First-principles data

binary-encounter-Bethe (BEB) theory on G0W0 levels//ωB97X-D3(BJ) predicts that gaseous CuCp(py) (name: (cyclopentadienyl)(pyridine)copper) (remark: not checked against measurements) has an electron-impact total ionization cross section (TICS) at 50 eV of 27.9 Å², an electron-impact total ionization cross section (TICS) at 70 eV of 29.9 Å², an electron-impact total ionization cross section (TICS) at 100 eV of 29.7 Å², an electron-impact total ionization cross section (TICS) at 200 eV of 24.6 Å², an electron-impact total ionization cross section (TICS) at 500 eV of 15.3 Å² and an electron-impact total ionization cross section (TICS) at 1000 eV of 9.50 Å². binary-encounter-Bethe (BEB) theory on G0W0 levels//ωB97X-D3(BJ) predicts that gaseous Ir(thd)(CO) (name: carbonyl(2,2,6,6-tetramethyl-3,5-heptanedionato)iridium) (remark: not checked against measurements) has an electron-impact total ionization cross section (TICS) at 50 eV of 41.2 Å², an electron-impact total ionization cross section (TICS) at 70 eV of 43.7 Å², an electron-impact total ionization cross section (TICS) at 100 eV of 42.8 Å², an electron-impact total ionization cross section (TICS) at 200 eV of 34.3 Å², an electron-impact total ionization cross section (TICS) at 500 eV of 20.3 Å² and an electron-impact total ionization cross section (TICS) at 1000 eV of 12.4 Å². binary-encounter-Bethe (BEB) theory on G0W0 levels//ωB97X-D3(BJ) gives gaseous Ni(dmae)2 (name: bis(2-dimethylaminoethoxo)nickel) (remark: not checked against measurements) an electron-impact total ionization cross section (TICS) at 50 eV of 33.8 Å², an electron-impact total ionization cross section (TICS) at 70 eV of 36.5 Å², an electron-impact total ionization cross section (TICS) at 100 eV of 36.3 Å², an electron-impact total ionization cross section (TICS) at 200 eV of 30.2 Å², an electron-impact total ionization cross section (TICS) at 500 eV of 18.6 Å² and an electron-impact total ionization cross section (TICS) at 1000 eV of 11.5 Å². binary-encounter-Bethe (BEB) theory on G0W0 levels//ωB97X-D3(BJ) gives gaseous Mg(OEt) (name: ethoxomagnesium) (remark: not checked against measurements) an electron-impact total ionization cross section (TICS) at 50 eV of 11.1 Å², an electron-impact total ionization cross section (TICS) at 70 eV of 11.4 Å², an electron-impact total ionization cross section (TICS) at 100 eV of 10.9 Å², an electron-impact total ionization cross section (TICS) at 200 eV of 8.45 Å², an electron-impact total ionization cross section (TICS) at 500 eV of 4.89 Å² and an electron-impact total ionization cross section (TICS) at 1000 eV of 2.95 Å².